DFT results

DFT-r2SCAN gives an isolated sheet of GaTe (uniaxial strain of +6% in the sheet plane, transverse to the shortest primitive vector) an electron affinity χ of 4.00 eV. DFT-r2SCAN predicts that an isolated sheet of AsSbSeTe₂ has an electron affinity χ of 3.99 eV. DFT-r2SCAN predicts that a sheet of Hf2S3Se has an electron affinity χ of 5.06 eV. DFT-PBEsol gives an isolated sheet of ordered GaTeCl₀.₅I₀.₅ (biaxial in-plane strain ε = +0.75%) (remark: doubtful) an electron affinity χ of 4.41 eV. DFT-PBE predicts that an isolated sheet of AsCrS₄ (biaxial in-plane strain ε = +1.5%) (remark: not the ground state) has an electron affinity χ of 5.36 eV. DFT-HSE06 gives an isolated sheet of AlP an electron affinity χ of 2.60 eV. DFT-PBEsol gives an isolated sheet of GeSb₂Se₂Te₂ (remark: doubtful: the k-points may have missed a band edge, or a crossing of bands) an electron affinity χ of 5.00 eV. DFT-PBEsol gives an isolated sheet of PtSe₄Sn (biaxial in-plane strain ε = -1.5%) an electron affinity χ of 4.70 eV.